Calculated properties

rev-vdW-DF2 on r²SCAN+rVV10 geometries gives the reaction Al-N + H2O → Al-OH + H-N of one molecule with one Al-N bond in amorphous Al3O3N (at one 1.87 Å bond picked for a low transition state, with the attacked Al bonded to 2 O and 2 N, and the leaving N to 4 Al at angles of 82°, 110° and 156° to the bond) (remark: barely checked against measurements; a learned potential made the glass; other bonds change too; probably about 0.2 eV too low, to judge by coupled cluster on molecules; the search is unsure in glasses with a metal) an activation energy Ea from the lowest-energy pre-reaction state at the bond of 0.48 eV.
a collision-limit estimate on r²SCAN-D4//PBE0-D3(BJ) gives the gas-phase reaction Si(nPr)Cl3 → Si(nPr)Cl2 + Cl (remark: not checked against measurements) a maximum possible log10 k∞ at 200 °C, k∞ in s⁻¹ of -32.9, a maximum possible log10 k∞ at 300 °C, k∞ in s⁻¹ of -24.2 and a maximum possible log10 k∞ at 400 °C, k∞ in s⁻¹ of -18.0.